Within r²SCAN, TiPdAuAl (F-43m) is found to have a bulk modulus B of 165 GPa.